Simulation summary

| Compound | System | Functional | Remark | Result |
|---|---|---|---|---|
| Nb(110) on TaN(10−11) (ε-TaN structure) | - | r2SCAN+rVV10 | this method failed its lab check | interfacial work of separation 4.08 J/m2; min(W$_{sep}$, 2γ_metal) 4.08 J/m2; contact angle (CA) 50 deg |
| interstitial Cl at the TiGe$_{2}$(010)/Ge(001) interface | 2D concentration of 1.24×10¹⁴ atoms per cm² | DFT-HSE06 | another sort of site lies lower; the contact is strongly strained; an idealized interface; the same calculation in r2SCAN failed its lab check | interstitial energy in the germanium interior with respect to the main interface site 3.04 eV; impurity energy on the Ge sublattice in the first atomic plane of TiGe$_{2}$, referenced to the principal interfacial site -0.13 eV; ΔE (interface interstitial minus main interface site) 0.00 eV; ΔE (interstitial in TiGe$_{2}$ interior minus main interface site) 3.79 eV |
| AlN–In$_{x}$Al$_{1-x}$N (x = 0.375) heterointerface on GaN(0001) | - | HSE06 + spin-orbit coupling | - | conduction band offset E$_{c}$(In$_{0.375}$Al$_{0.625}$N) − E$_{c}$(AlN) -1.766 eV; calculated band gap E$_{g}$ of AlN 5.080 eV; calculated band gap E$_{g}$ of In$_{0.375}$Al$_{0.625}$N 2.795 eV |
| M-GdNbO$_{4}$ (010)/cubic C (110) junction | - | r2SCAN+rVV10 | - | closest atomic contact across the interface 1.45 angstrom |
| P21 Te2O5(001) on P63/mmc MoS2(0001) | - | r2SCAN+rVV10 with HSE06 band edges | - | valence band offset E$_{v}$(Te$_{2}$O$_{5}$) − E$_{v}$(MoS$_{2}$) -2.72 eV; conduction band offset E$_{c}$(Te$_{2}$O$_{5}$) − E$_{c}$(MoS$_{2}$) -0.83 eV |
| zinc-blende AgI (100)/tetragonal InGaSb$_{2}$ (001) [zincblende (100)], coincidence cell 4 | - | DFT-HSE06 | not checked against measurements | valence band offset E$_{v}$(AgI) − E$_{v}$(InGaSb$_{2}$) -0.82 eV; conduction band offset E$_{c}$(AgI) − E$_{c}$(InGaSb$_{2}$) 1.34 eV |
| Pnma SrGd2O4(001) on P-4m2 AlInAs2(100) [zincblende (110)] | - | r2SCAN+rVV10 | - | interfacial work of separation 1.09 J/m2; closest atomic contact across the interface 1.75 angstrom; interface dipole barrier -1.73 eV |
| Cr(110) on CoSi2(110) (fluorite structure) | - | r2SCAN+rVV10 | this method failed its lab check | interfacial work of separation 4.06 J/m2; min(W$_{sep}$, 2γ_metal) 4.06 J/m2 |
| orthorhombic SrZnO$_{2}$ (001)/tetragonal BaMoO$_{4}$ (101) junction | - | r2SCAN+rVV10 | - | interfacial work of separation 0.83 J/m2; closest atomic contact across the interface 2.55 angstrom; interface dipole barrier 1.91 eV |
| tetragonal TeO$_{2}$ (101)/hexagonal Co (10-11) junction | - | r2SCAN+rVV10 | this method missed its lab check | film k-value (static, out-of-plane) 22.2 |
| hexagonal ZrNi$_{3}$ (10-11)/tetragonal CaMoO$_{4}$ (101) contact | - | r2SCAN+rVV10 with HSE06 band edges | this method failed a lab check: a barrier's change between two metals on one substrate | φ$_{Bn}$ 0.46 eV; φ$_{Bp}$ 4.36 eV |
| film of HfOs on AlN (10-10) | - | r2SCAN with HSE06 band edges | this method failed its lab check | φ$_{Bn}$ 3.04 eV; φ$_{Bp}$ 2.57 eV |
| Ga (010)/monolayer GeSe contact | - | r2SCAN+rVV10 with HSE06 band edges | the sheet didn't stay whole; this method failed a lab check: a barrier's change between two contacts, against spectra | φ$_{Bn}$ 0.971 eV; φ$_{Bp}$ 0.899 eV |
| Al$_{2}$O$_{3}$ covered by Cd$_{3}$Hf | - | r2SCAN with HSE06 band edges | a learned potential made the glass; doubtful | φ$_{Bp}$ 4.755 eV |
| film of Y$_{3}$Si$_{5}$ on Si (111), with segregated Al | - | DFT-r2SCAN | - | interfacial energy 0.29 J/m2 |
| film of YSi on AlP (110) | - | r2SCAN with HSE06 band edges | this method failed a lab check: a barrier's change between two contacts on one III–V crystal; this method failed a lab check: a barrier's change between two nitrides or other such compounds on Si or Ge | φ$_{Bn}$ 0.63 eV; φ$_{Bp}$ 1.63 eV |